| Compound | Symmetry | System | Functional | Remark | Surface energy per unit area [J/m2] |
|---|---|---|---|---|---|
| C49 TiSi2 | Cmcm | (001) surface, 8.9 Å film | PET-OMat-S (machine-learned potential) | - | 1.65 |
| GaAlNAs (11-20) | R3m, #160 | 7.1 Å thick film | DFT-PBE | - | 0.07 |
| TiGeSi (001) | C2/c, #15 | 10.8 Å thick film | vdW-DF2 | doubtful: it includes the strain energy of another functional's geometry | 1.14 |
| MgIn3 | I4/mmm | (100) surface, 6.9 Å film | DFT-r2SCAN | - | 0.52 |
| intermetallic NbMo (010) | Cmmm, #65 | 18.2 Å thick film | DFT-PBE | doubtful: it includes the strain energy of another functional's geometry | 2.42 |
| TiAlC<sub>2</sub> (titanium aluminum carbide) | R-3m, #166 | (10-10) surface plane, 4.4 Å thick film | PET-OMAD-S (machine-learned potential) | - | 2.51 |
| PtSeTe | P3m1 | (11-20) surface, 5.9 Å film | PET-OMat-S (machine-learned potential) | - | 0.66 |
| TiMoN2 | P-3m1 | (10-10) surface, 9.8 Å film | DFT-PBE | doubtful: it includes the strain energy of another functional's geometry | 1.88 |